Computed values

With r2SCAN, we obtain for Fe$_{6}$Ge$_{2}$B (P$\bar{6}$2m, #189) a net magnetic moment μ of 1.52 μ_B/atom. With PET-MAD, by classical dynamics at 300 K, we obtain for Zr$_{2}$Zn$_{2}$In (Cmmm, #65) (temperature: 1200) a linear CTE at 300 K (MD, universal potential) of 14.1 10⁻⁶/K. Calculations on a neutral Cu-site vacancy in chalcopyrite copper indium sulfide (Cu-rich limit) with r2SCAN yield a formation energy E$_{f}$ of 0.67 eV. With r2SCAN, we obtain for a neutral N-site vacancy in Hf$_{3}$InN (Cmcm, #63) (N-rich limit) a formation energy E$_{f}$ of 4.62 eV.